First-principles data

Within r2SCAN ΔSCF on r2SCAN+rVV10 geometries, an Al atom (in C4H10AlO; bonded to O and C, and to 2 N and 2 Ti of the surface) of the adsorbed product of the step AlMe2(OiPr) → AlMe(OiPr)* + Me* on bare TiN(100) (coverage 0.86 per nm²) (remark: its lab check passed, but had no case like this; the program warned about the relaxation's electronic state; its calibration, in a metal, may not carry over; the product may have lower forms) is found to have an Al 2p3/2 core-level binding energy relative to E_F (calibrated against one experimental peak) of 74.16 eV.

Within harmonic transition-state theory on optB88-vdW//rev-vdW-DF2, splitting of chemisorbed SiBr2I2 into adsorbed SiBrI2 and a bromine adatom on Si-terminated Mo5Si3(110) (remark: the same calculation in rev-vdW-DF2 missed its lab check on barriers; a much lower path may exist; DFT didn't follow the whole path) is found to have a log10 k_f(200 °C) in s⁻¹ of -3.5, a log10 k_f(300 °C) in s⁻¹ of -0.6, a log10 k_f(400 °C) in s⁻¹ of 1.5, a log10 k_b (s⁻¹ per site, unit coverages) at 300 °C of -4.4 and a log10 of the fraction of gas-phase collisions with the surface that lead to reaction at 300 °C of 0.0.

Within r2SCAN meta-GGA, a Zn atom (bonded to 4 O; 3.15 Å from the defect) at an O vacancy (charge +2; the missing O was bonded to 2 In, 1 Ga and 1 Zn; nearest metals Zn at 2.3 Å, In at 2.5 Å, In at 2.7 Å, Ga at 2.9 Å and In at 3.1 Å) in amorphous indium gallium zinc oxide with an atomic ratio of In:Ga:Zn = 3:1:1 (remark: such values missed their lab check; a learned potential made the glass) is found to have a zinc-67 quadrupolar coupling C_Q of 16.3 MHz and a quadrupolar asymmetry parameter η_Q of 0.78.

Within r2SCAN meta-GGA, an O atom (bonded to 2 In and 2 Zn; 2.99 Å from the defect) at an O vacancy with one H 2.5 Å away (charge -1; as H on metal; the missing O was bonded to 1 In and 3 Zn; the metals nearest to the vacant site are In at 1.6 Å, Zn at 1.8 Å, Zn at 1.8 Å, Zn at 2.1 Å and In at 3.4 Å) in a-In-Zn-O (cation ratio In:Zn = 1:2) (remark: such values missed their lab check; a learned potential made the glass; it may ionize in a larger cell; metals trap two of the electrons, and in HSE06 such forms are almost never as stable as charge +1) is found to have a ¹⁷O C_Q of -2.88 MHz and a quadrupolar asymmetry parameter η_Q of 0.32.

Within r2SCAN meta-GGA, an antimony-for-yttrium substitution (SbY) in cubic Y2O3 (Y site in a shell of 6 O, mean radius 2.28 Å, charge states +2 and +1 with net moments of 0 μB and 1 μB respectively) (remark: one charge is never the lowest (negative U); the host also self-traps holes; such energies were too low in their lab check) is found to have a vertical emission energy for radiative hole capture at charge state +1 of 1.29 eV and a vertical photoionization energy for hole emission from charge state +2 of 4.00 eV.

A calcium–oxygen defect pair (CaAl–ON) in AlN (charge +1, spin 1/2, about C1 symmetry, nucleus: N with 3 Al at 1.90 to 1.94 Å and 1 Ca at 2.22 Å, with the most spin) was studied in HSE06 hybrid DFT, where its spin-up minus spin-down p occupation in the atom's PAW sphere equals 0.495 electrons.

the reaction CH3OH* → CH3O* + H* on Mo(321) precovered with 7.2 Cl per nm² (1.11 nm² cell) was studied in RPBE//rev-vdW-DF2, where its reaction barrier measured from the adsorbed reactant equals 0.43 eV, its reverse barrier referenced to the products adsorbed separately equals 1.32 eV and its coverage-induced shift of the transition-state energy from its clean-surface value, both relative to the gas phase equals 0.34 eV.

Within r2SCAN meta-GGA, Be on In's site next to Se on P's site in zinc-blende InP in F-43m (charge 0, C3v symmetry, local vibrational mode: the 3rd highest of 4, in a phonon gap) (remark: less sure, as it changed much with one k-point) is found to have a fraction of the mode's kinetic energy localized on the defect's Be atom of 0.44, a largest single-atom fractional contribution to the mode kinetic energy among the 3 P neighbors 2.23 Å away from the Be of the defect of 0.18, a fraction of the mode's kinetic energy on a P atom 2.23 Å from the defect's Be atom (2nd largest fraction among 3 such atoms) of 0.11, a 3rd highest kinetic energy distribution (KED) fraction among the 3 phosphorus atoms 2.23 Å from the defect's beryllium of 0.07 and an angle of the mode eigenvector to a ⟨111⟩ axis at the defect's beryllium atom of 7 deg.

A Zn atom (bonded to 4 O and 1 H; to 5 O without the defect; 1.82 Å from the defect) at an O vacancy holding two H (charge 0; as two H on metals; the missing O was bonded to 2 Ga and 1 Zn; nearest metals Ga at 1.7 Å, Ga at 1.9 Å, Zn at 2.0 Å, Zn at 3.0 Å and Ga at 3.1 Å) in amorphous Ga-Zn oxide (Ga:Zn = 2:1) was studied in LAK on r2SCAN geometries (remark: such values missed their lab check; a learned potential made the glass), where its zinc-67 quadrupolar coupling C_Q equals 27.3 MHz.

The reaction Al* + 3 F* + 2 PEt3(g) → Al vacancy + AlF3(PEt3)2(g) at a top Al atom (originally bonded to 5 F) on 5-coordinate surface site on α-AlF3(01-12) (1.92 nm^2 surface supercell) was studied in r2SCAN+rVV10 (remark: not checked against measurements), where its ΔE_rxn per atom removed (overall reaction) equals 3.22 eV.

Within r2SCAN+rVV10, one Nb atom on free-standing monolayer 1H-MoTe2 with two Te vacancies, one in each face and as close as they can be (where it lands, in a periodic sheet of 61 atoms) is found to have an ε_HOMO relative to E_vac on the atom's side of -4.57 eV and an E_LUMO vs. vacuum level on the side with the atom of -4.00 eV.

gaseous MnH2 (name: manganese dihydride) was studied in binary-encounter-Bethe (BEB) theory on Hartree-Fock orbitals with an ωB97M-V threshold (remark: not checked against measurements), where its ⟨σ_ion v⟩ for Maxwellian electrons at kT_e = 2 eV equals 2.4e-16 m³/s.